{"compound": "orthorhombic ZrNi₂Cu", "space_group": "Cmcm", "method": "r²SCAN", "ρ [g/cm^3]": 8.52, "formation energy with respect to competing phases [meV/atom]": 47, "atomization energy per atom [eV atom⁻¹]": 5.03, "DOS at EF [per eV per atom]": 0.42}
{"compound": "monoclinic K₄(CO₃)(O₂)", "space_group": "P2₁", "method": "PBEsol", "ρ [g/cm^3]": 2.23}
{"compound": "InTe", "space_group": "Fm-3m", "method": "r2SCAN+rVV10", "ρ [g/cm^3]": 6.79, "atomization energy per atom [eV atom⁻¹]": 2.96, "DOS at EF [per eV per atom]": 0.445, "measured": "InTe (I4/mcm): density = 6.29 g/cm³ (298 K)"}
{"compound": "LiCr3O8", "space_group": "Pnnm", "method": "r2SCAN+U", "ρ [g/cm^3]": 3.46}
{"compound": "orthorhombic SrCu₂SiSe₄", "space_group": "Ama2", "method": "PBE", "ρ [g/cm^3]": 4.86, "atomization energy per atom [eV atom⁻¹]": 3.71}
{"compound": "monoclinic PbBi₂O₄", "space_group": "C2/m", "method": "r2SCAN+rVV10", "ρ [g/cm^3]": 9.03, "atomization energy per atom [eV atom⁻¹]": 4.06}
{"compound": "monoclinic ScSi(SH)S₃", "space_group": "Cm", "method": "r2SCAN+rVV10", "ρ [g/cm^3]": 2.29, "atomization energy per atom [eV atom⁻¹]": 4.44}
{"compound": "tetragonal K₃FeF₆", "space_group": "I4/m", "method": "r2SCAN+U", "ρ [g/cm^3]": 2.90, "formation energy with respect to competing phases [meV/atom]": 8}
{"compound": "RbSbCl6", "space_group": "F-43m", "method": "PBE", "ρ [g/cm^3]": 2.42, "formation energy with respect to competing phases [meV/atom]": -64, "atomization energy per atom [eV atom⁻¹]": 2.61}
{"compound": "rhombohedral MnCoIrSi", "space_group": "R3̄m", "method": "r²SCAN", "ρ [g/cm^3]": 11.31, "formation energy with respect to competing phases [meV/atom]": 19, "atomization energy per atom [eV atom⁻¹]": 5.48, "DOS at EF [per eV per atom]": 0.33}
{"compound": "hexagonal Th₇Te₁₂", "space_group": "P6̄", "method": "r2SCAN+rVV10", "ρ [g/cm^3]": 8.86, "atomization energy per atom [eV atom⁻¹]": 5.41, "DOS at EF [per eV per atom]": 0.30}
{"compound": "NaRuWO6", "space_group": "R3", "method": "r2SCAN+rVV10", "ρ [g/cm^3]": 6.30, "formation energy with respect to competing phases [meV/atom]": 52, "atomization energy per atom [eV atom⁻¹]": 5.50, "DOS at EF [per eV per atom]": 0.12}
{"compound": "orthorhombic W₂RhIr₂B₅", "space_group": "Imm2", "method": "r²SCAN", "ρ [g/cm^3]": 14.27, "formation energy with respect to competing phases [meV/atom]": 12, "atomization energy per atom [eV atom⁻¹]": 7.03, "DOS at EF [per eV per atom]": 0.29}
{"compound": "RbPF6", "space_group": "R-3m", "method": "PBE", "ρ [g/cm^3]": 2.99, "formation energy with respect to competing phases [meV/atom]": -184, "atomization energy per atom [eV atom⁻¹]": 4.19}
{"compound": "Rb2Ce2ZnTe5", "space_group": "Cmcm", "method": "r2SCAN+rVV10", "ρ [g/cm^3]": 5.01, "formation energy with respect to competing phases [meV/atom]": 18, "atomization energy per atom [eV atom⁻¹]": 3.88}
{"compound": "tetragonal Y₄Rh₇Ge₆", "space_group": "I4/mmm", "method": "r²SCAN", "ρ [g/cm^3]": 8.29, "formation energy with respect to competing phases [meV/atom]": 66, "atomization energy per atom [eV atom⁻¹]": 5.51, "DOS at EF [per eV per atom]": 0.39}
{"compound": "monoclinic LiCr₂O₄", "space_group": "P2/m", "method": "r2SCAN+U", "ρ [g/cm^3]": 4.68, "formation energy with respect to competing phases [meV/atom]": 140, "DOS at EF [per eV per atom]": 0.40}
{"compound": "monoclinic Li₂Si₂O₅", "space_group": "C2/c", "method": "r²SCAN", "ρ [g/cm^3]": 2.53, "formation energy with respect to competing phases [meV/atom]": 9, "atomization energy per atom [eV atom⁻¹]": 5.79, "measured": "Li2Si2O5 (phase not stated): density = 2.45 g/cm³ (single crystal)"}
{"compound": "Gd2O3", "space_group": "Pnma", "method": "PBE", "ρ [g/cm^3]": 8.74, "formation energy with respect to competing phases [meV/atom]": 111, "atomization energy per atom [eV atom⁻¹]": 6.70, "measured": "Gd2O3 (cubic D5_3, Ia-3): density = 7.407 g/cm³"}
{"compound": "Rh4Si5", "space_group": "P21/m", "method": "r²SCAN", "ρ [g/cm^3]": 7.20, "formation energy with respect to competing phases [meV/atom]": -1, "atomization energy per atom [eV atom⁻¹]": 5.77, "DOS at EF [per eV per atom]": 0.13, "measured": "density = 7.26 g/cm³ (monoclinic, X-ray density)"}
{"compound": "Cs4PtTl4", "space_group": "P-43m", "method": "PBE", "ρ [g/cm^3]": 5.12, "formation energy with respect to competing phases [meV/atom]": 79, "atomization energy per atom [eV atom⁻¹]": 1.87, "DOS at EF [per eV per atom]": 0.31}
{"compound": "Li15Lu16AuO32", "space_group": "Pmm2", "method": "HSE06", "ρ [g/cm^3]": 7.66, "formation energy with respect to competing phases [meV/atom]": 36}
{"compound": "MnFeSn", "space_group": "P4/nmm", "method": "r²SCAN", "ρ [g/cm^3]": 7.33, "atomization energy per atom [eV atom⁻¹]": 3.65, "DOS at EF [per eV per atom]": 0.561}
{"compound": "tetragonal CsRbAt₂", "space_group": "P4/mmm", "method": "r²SCAN", "ρ [g/cm^3]": 5.32, "formation energy with respect to competing phases [meV/atom]": 13}